ωB97X-D3(BJ) run on gaseous Mo(O)H, name: hydridooxomolybdenum finished: Hirshfeld charge on Mo = 0.53 e, Hirshfeld charge on O = -0.35 e, Hirshfeld charge on H = -0.18 e, Hirshfeld spin population on the Mo atom = 2.95, Hirshfeld spin population on the O atom = 0.03, Hirshfeld spin population on the H atom = 0.02
ωB97X-D3(BJ) run on gaseous Mo(iPrCp)2H2⁺, doublet, cation of: dihydridobis(isopropylcyclopentadienyl)molybdenum finished: Hirshfeld charge on Mo = 0.52 e, Hirshfeld charge on each isopropylcyclopentadienyl ligand = 0.29 e, q_min (Hirshfeld, one terminal H on central Mo) = -0.05 e, highest Hirshfeld charge on a terminal H atom bonded to the central Mo = -0.04 e, Hirshfeld spin population on the Mo atom = 0.84, Hirshfeld spin population on each isopropylcyclopentadienyl ligand = 0.07
ωB97X-D3(BJ) run on gaseous MoO2Cl(OEt)⁻, doublet, anion of: chloro(ethoxo)dioxomolybdenum finished: Hirshfeld charge on Mo = 0.71 e, Hirshfeld charge on each terminal O atom bonded to the central Mo = -0.48 e, Hirshfeld charge on Cl = -0.39 e, Hirshfeld charge of the OEt ligand = -0.36 e, Hirshfeld spin population on the Mo atom = 0.79, Hirshfeld spin density on each terminal O of the central Mo atom = 0.03
ωB97X-D3(BJ) run on gaseous MoO2Me⁺, singlet, cation of: methyldioxomolybdenum finished: Hirshfeld charge on Mo = 1.29 e, Hirshfeld charge on each O atom = -0.19 e, Hirshfeld charge on the CH₃ ligand = 0.08 e
ωB97X-D3(BJ) run on gaseous Mo(PF3)5⁻, doublet, anion of: pentakis(trifluorophosphine)molybdenum finished: Hirshfeld charge on Mo = -0.15 e, least positive Hirshfeld charge on one trifluorophosphine ligand = -0.23 e, most positive Hirshfeld charge on one trifluorophosphine ligand = -0.16 e, Hirshfeld spin population on the Mo atom = 0.45, lowest Hirshfeld spin population on one trifluorophosphine ligand = 0.01, highest Hirshfeld spin population on one trifluorophosphine ligand = 0.14
ωB97X-D3(BJ) run on gaseous MoCl3(PMe3)2, name: trichlorobis(trimethylphosphine)molybdenum finished: Hirshfeld charge on Mo = 0.36 e, Hirshfeld charge on each Cl atom = -0.32 e, least positive Hirshfeld charge on one trimethylphosphine ligand = 0.25 e, most positive Hirshfeld charge on one trimethylphosphine ligand = 0.34 e, Hirshfeld spin population on the Mo atom = 2.35, spin population (Hirshfeld) of each chlorine atom = 0.14
ωB97X-D3(BJ) run on gaseous MoOClBr, name: bromochlorooxomolybdenum finished: Hirshfeld charge on Mo = 0.70 e, Hirshfeld charge on O = -0.29 e, Hirshfeld charge on Cl = -0.22 e, Hirshfeld charge on Br = -0.20 e, Hirshfeld spin population on the Mo atom = 1.85, Hirshfeld spin population on the O atom = -0.06
ωB97X-D3(BJ) run on gaseous MoMe5⁺, triplet, rearranged, cation of: pentamethylmolybdenum finished: Hirshfeld charge on Mo = 0.77 e, Hirshfeld spin population on the Mo atom = 1.73